Calculated properties

* ScTc$_4$As$_2$ (P4$_2$/mnm, tetragonal), He in an interstitial position ($\mathrm{He_{i}}$): r²SCAN (remark: in a cell of 28 atoms) binding energy of a single interstitial He atom -2.36 eV, volume change on inserting one He atom 5.8 Å^3
* Ba$_4$PdIn$_2$O$_8$ (I4/mmm, tetragonal), He in an interstitial position ($\mathrm{He_{i}}$): r²SCAN (remark: in a cell of 30 atoms) binding energy of a single interstitial He atom -0.62 eV, volume change on inserting one He atom 3.6 Å^3
* CaTi$_2$Ta$_4$N$_{10}$ (Amm2, orthorhombic), He in an interstitial position ($\mathrm{He_{i}}$): r²SCAN (remark: in a cell of 34 atoms) binding energy of a single interstitial He atom -0.48 eV, volume change on inserting one He atom 1.0 Å^3
* NaAgAl$_2$O$_4$ (Pc, monoclinic), He in an interstitial position ($\mathrm{He_{i}}$): r²SCAN (remark: in a cell of 16 atoms) binding energy of a single interstitial He atom -0.83 eV, volume change on inserting one He atom 4.0 Å^3
* NaMgPd$_3$Pt$_3$AlSi$_3$ (Cm, monoclinic), He in an interstitial position ($\mathrm{He_{i}}$): r²SCAN (remark: in a cell of 12 atoms) binding energy of a single interstitial He atom -0.67 eV, volume change on inserting one He atom 2.5 Å^3